DFT results

We ran rev-vdW-DF2 on cyclo[CCHCHCHCH]* → cyclo[CCCHCHCH]* + H* on the Al-terminated (100) surface of RuAl and found that its r(C···H) of the scissile bond in the transition structure is 1.83 Å, its magnitude of the TS imaginary frequency with the slab atoms held fixed is 793 cm-1, its Q_ads^TS (Bader, net) is -2.49 e and its ZPE correction to Ea,fwd is -0.17 eV.
When the loss of one H atom from adsorbed CH3 to the Al/Sc-terminated Al3Sc(111) surface, leaving CH2* and H* is calculated with rev-vdW-DF2, the r(C···H) of the scissile bond in the transition structure is 1.59 Å, the magnitude of the TS imaginary frequency with the slab atoms held fixed is 1202 cm-1, the Q_ads^TS (Bader, net) is -1.44 e and the ZPE correction to Ea,fwd is -0.17 eV.
When the conversion of adsorbed CH3CN and adsorbed oxygen into adsorbed CH2CN and adsorbed OH on Mo(110) is calculated with rev-vdW-DF2, the r(C···H) of the scissile bond in the transition structure is 1.55 Å, the hydrogen-oxygen distance in the activated complex (bond being formed) is 1.14 Å, the magnitude of the TS imaginary frequency with the slab atoms held fixed is 954 cm-1, the Q_ads^TS (Bader, net) is -2.09 e and the ZPE correction to Ea,fwd is -0.16 eV.
When the conversion of adsorbed CH3C(O)2CHC(CH2)O and adsorbed oxygen into adsorbed CH3C(O)2CC(CH2)O and adsorbed OH on Rh(211) is calculated with rev-vdW-DF2, the r(C···H) of the scissile bond in the transition structure is 1.56 Å, the hydrogen-oxygen distance in the activated complex (bond being formed) is 1.12 Å, the magnitude of the TS imaginary frequency with the slab atoms held fixed is 724 cm-1, the Q_ads^TS (Bader, net) is -1.92 e and the ZPE correction to Ea,fwd is -0.17 eV.
When the reaction Ru(C2H5)Cp(CO)2* → Ru(C2H4)Cp(CO)2* + H* on Ru(0001) precovered with 7.5 NH per nm² (simulation cell of 1.59 nm² in the surface plane) is calculated with rev-vdW-DF2, the r(C···H) of the scissile bond in the transition structure is 1.65 Å, the magnitude of the TS imaginary frequency with the slab atoms held fixed is 947 cm-1, the Q_ads^TS (Bader, net) is -0.89 e and the ZPE correction to Ea,fwd is -0.11 eV.
When dissociation of adsorbed N(CH3)2 into adsorbed CH3NCH2 and an adsorbed H atom on Al-terminated γ-TiAl(110) is calculated with rev-vdW-DF2, the r(C···H) of the scissile bond in the transition structure is 1.54 Å, the magnitude of the TS imaginary frequency with the slab atoms held fixed is 1159 cm-1, the Q_ads^TS (Bader, net) is -1.57 e and the ZPE correction to Ea,fwd is -0.20 eV.
We ran rev-vdW-DF2 on CHCHCHCHCH_ads → CHCHCCHCH_ads + H_ads on silicon-terminated NiSi2(111) and found that its r(C···H) of the scissile bond in the transition structure is 1.62 Å, its magnitude of the TS imaginary frequency with the slab atoms held fixed is 709 cm-1, its Q_ads^TS (Bader, net) is -2.29 e and its ZPE correction to Ea,fwd is -0.20 eV.
When cyclo[CH2CH2CHCHCH]* → CpH* + H* on Co(0001) is calculated with rev-vdW-DF2, the r(C···H) of the scissile bond in the transition structure is 1.47 Å, the magnitude of the TS imaginary frequency with the slab atoms held fixed is 684 cm-1, the Q_ads^TS (Bader, net) is -0.49 e and the ZPE correction to Ea,fwd is -0.13 eV.
We ran rev-vdW-DF2 on the reaction of a surface-bound acac ligand with one O adatom yielding surface-bound CH3C(O)CC(CH3)O and OH on the (111) face of Ir (acac: acetylacetonate) and found that its r(C···H) of the scissile bond in the transition structure is 1.28 Å, its hydrogen-oxygen distance in the activated complex (bond being formed) is 1.40 Å, its magnitude of the TS imaginary frequency with the slab atoms held fixed is 821 cm-1, its Q_ads^TS (Bader, net) is -1.03 e and its ZPE correction to Ea,fwd is -0.11 eV.
When the surface step CH2C(CH2)C(CH2)CH2(ads) → CH2C(CH)C(CH2)CH2(ads) + H(ads) on CsCl-structured RuSi(110) with mixed Ru/Si termination is calculated with rev-vdW-DF2, the r(C···H) of the scissile bond in the transition structure is 1.70 Å, the magnitude of the TS imaginary frequency with the slab atoms held fixed is 793 cm-1, the Q_ads^TS (Bader, net) is -1.49 e and the ZPE correction to Ea,fwd is -0.11 eV.
We ran rev-vdW-DF2 on the reaction CH2CC* → CHCC* + H* on Co/Si-terminated CoSi(100) and found that its r(C···H) of the scissile bond in the transition structure is 1.51 Å, its magnitude of the TS imaginary frequency with the slab atoms held fixed is 729 cm-1, its Q_ads^TS (Bader, net) is -2.15 e and its ZPE correction to Ea,fwd is -0.12 eV.
We ran rev-vdW-DF2 on the reaction Ni(iPr-amd)2* → Ni(CH3CH(CH3)NC(CH3)NC(CH3)CH3)(iPr-amd)* + H* on Ni-terminated δ-Ni2Si(100) (axes b < a < c) (iPr-amd: N,N'-diisopropylacetamidinate) (remark: the barrier may be too low, as DFT didn't follow the whole path) and found that its r(C···H) of the scissile bond in the transition structure is 1.70 Å, its magnitude of the TS imaginary frequency with the slab atoms held fixed is 446 cm-1, its Q_ads^TS (Bader, net) is -0.16 e and its ZPE correction to Ea,fwd is -0.17 eV.
We ran rev-vdW-DF2 on CHOH(a) → COH(a) + H(a) on the Cu(111) facet and found that its r(C···H) of the scissile bond in the transition structure is 1.65 Å, its magnitude of the TS imaginary frequency with the slab atoms held fixed is 345 cm-1, its Q_ads^TS (Bader, net) is -0.45 e and its ZPE correction to Ea,fwd is -0.20 eV.
We ran rev-vdW-DF2 on CH3NH(a) → CH2NH(a) + H(a) on the W(110) facet and found that its r(C···H) of the scissile bond in the transition structure is 1.50 Å, its magnitude of the TS imaginary frequency with the slab atoms held fixed is 1091 cm-1, its Q_ads^TS (Bader, net) is -0.79 e and its ZPE correction to Ea,fwd is -0.16 eV.
When the Ir(CH2CHCH2)2* → Ir(CH2CHCH2)(CH2CHCH)* + H* step on the Si-terminated IrSi(011) slab (axes b < a < c) is calculated with rev-vdW-DF2, the r(C···H) of the scissile bond in the transition structure is 1.33 Å, the magnitude of the TS imaginary frequency with the slab atoms held fixed is 223 cm-1, the Q_ads^TS (Bader, net) is -0.74 e and the ZPE correction to Ea,fwd is -0.21 eV.
We ran rev-vdW-DF2 on the loss of one H atom from adsorbed N(CH3)2 to the Al/Co-terminated CoAl(110) surface, leaving CH3NCH2* and H* and found that its r(C···H) of the scissile bond in the transition structure is 1.48 Å, its magnitude of the TS imaginary frequency with the slab atoms held fixed is 756 cm-1, its Q_ads^TS (Bader, net) is -0.83 e and its ZPE correction to Ea,fwd is -0.13 eV.
We ran rev-vdW-DF2 on the reaction CH3CH(CH3)NCHC* → CH3C(CH3)NCHC* + H* on Si-terminated CoSi2(111) and found that its r(C···H) of the scissile bond in the transition structure is 1.57 Å, its magnitude of the TS imaginary frequency with the slab atoms held fixed is 945 cm-1, its Q_ads^TS (Bader, net) is -1.43 e and its ZPE correction to Ea,fwd is -0.21 eV.
When the loss of one H atom from adsorbed CH2CNCH to the Al/Ir-terminated IrAl(110) surface, leaving CHCNCH* and H* is calculated with rev-vdW-DF2, the r(C···H) of the scissile bond in the transition structure is 1.52 Å, the magnitude of the TS imaginary frequency with the slab atoms held fixed is 887 cm-1, the Q_ads^TS (Bader, net) is -1.04 e and the ZPE correction to Ea,fwd is -0.13 eV.
When CH2CHC(ads) → CHCHC(ads) + H(ads) on tetragonal MoSi2(110) (Mo/Si termination) is calculated with rev-vdW-DF2, the r(C···H) of the scissile bond in the transition structure is 1.48 Å, the magnitude of the TS imaginary frequency with the slab atoms held fixed is 1227 cm-1, the Q_ads^TS (Bader, net) is -2.42 e and the ZPE correction to Ea,fwd is -0.18 eV.
When the reaction CH3NH2* → CH2NH2* + H* on Si-terminated ZrSi2(021) (axes c < a < b) is calculated with rev-vdW-DF2, the r(C···H) of the scissile bond in the transition structure is 1.68 Å, the magnitude of the TS imaginary frequency with the slab atoms held fixed is 917 cm-1, the Q_ads^TS (Bader, net) is -0.68 e and the ZPE correction to Ea,fwd is -0.19 eV.
We ran rev-vdW-DF2 on the reaction CHCHCHCHCH* + O* → CHCHCCHCH* + OH* on Ni(111) and found that its r(C···H) of the scissile bond in the transition structure is 1.41 Å, its hydrogen-oxygen distance in the activated complex (bond being formed) is 1.30 Å, its magnitude of the TS imaginary frequency with the slab atoms held fixed is 1493 cm-1, its Q_ads^TS (Bader, net) is -1.61 e and its ZPE correction to Ea,fwd is -0.16 eV.
When the loss of one H atom from adsorbed Ti(CH3) to the N/Ti-terminated TiN(100) surface, leaving Ti(CH2)* and H* is calculated with rev-vdW-DF2 (remark: the program warned about an electronic state; the barrier may be too low, as DFT didn't follow the whole path), the r(C···H) of the scissile bond in the transition structure is 1.56 Å, the magnitude of the TS imaginary frequency with the slab atoms held fixed is 1012 cm-1, the Q_ads^TS (Bader, net) is 0.10 e and the ZPE correction to Ea,fwd is -0.12 eV.
We ran rev-vdW-DF2 on the reaction Pt(MeCp)(CH3)3* → Pt(MeCp)(CH2)(CH3)2* + H* on Pt(111) and found that its r(C···H) of the scissile bond in the transition structure is 1.63 Å, its magnitude of the TS imaginary frequency with the slab atoms held fixed is 944 cm-1, its Q_ads^TS (Bader, net) is 0.39 e and its ZPE correction to Ea,fwd is -0.10 eV.
When the reaction Pt(CH3)* → Pt(CH2)* + H* on Si-terminated PtSi(011) (axes b < a < c) is calculated with rev-vdW-DF2 (remark: the barrier may be too low, as DFT didn't follow the whole path), the r(C···H) of the scissile bond in the transition structure is 1.67 Å, the magnitude of the TS imaginary frequency with the slab atoms held fixed is 822 cm-1, the Q_ads^TS (Bader, net) is -1.06 e and the ZPE correction to Ea,fwd is -0.11 eV.